Simulation summary

With RPBE//r²SCAN+rVV10, we obtain for the reaction O-HfCl3* + HCOOH → O-HfCl2(O2CH)* + HCl (co-reactant's ligand exchange; following O-H* + HfCl4 → O-HfCl3* + HCl; the grafted Hf is bonded to one O and one OH of the surface) on hydroxylated (101) surface of α-cristobalite SiO2, 4.9 OH nm⁻², all single silanols (1.63 nm² cell) (remark: r2SCAN+rVV10 missed its lab check on barriers; the saddle may be that of another motion) an activation barrier from the adsorbed state of 0.66 eV, a saddle-point energy relative to the separated reactants of 0.34 eV, an Eb,rev referenced to the adsorbed products of 0.07 eV and an Ea,overall incl. desorption (largest energy increase from any state to a later one) of 0.66 eV. With optB88-vdW//r²SCAN+rVV10, we obtain for the reaction C2H3O2* → CH3* + CO2 at a full inhibitor layer of acetic acid (bound by AcOH → C2H3O2* + ½ H2; 7.6 per nm²) on bare (0001) face of ruthenium (1.57 nm² cell) (remark: r2SCAN+rVV10 missed its lab check on layers' densities and losses; other bonds change too) a ΔE‡ of 3.22 eV and an energy of reaction to the separated products of 1.34 eV. With optB88-vdW//r²SCAN+rVV10, we obtain for the reaction SiH4 → SiH3* + H* on amorphous Al2O3 surface with an OH density of 7.2 nm⁻² (1.11 nm² cell) (remark: r2SCAN+rVV10 missed its lab check on barriers; includes a surface proton's move; one patch of a glass that a learned potential made; the slab has a lower form) an Ea from the adsorbed state of 1.01 eV. Calculations on the reaction AsH3(g) + H* → AsH2* + H2(g) (exchange with a surface group; the two bonds swap partners) at a surface Si atom that is rebonded to a step on H-covered Si(001)-2×1 with rebonded SB steps (4.73 nm² cell) with r²SCAN+rVV10 (remark: not checked against measurements; a lower path may exist) yield an activation barrier from the adsorbed state of 2.10 eV, a saddle-point energy relative to the separated reactants of 1.85 eV, an Eb,rev referenced to the adsorbed products of 2.28 eV and an Ea,overall incl. desorption (largest energy increase from any state to a later one) of 2.10 eV.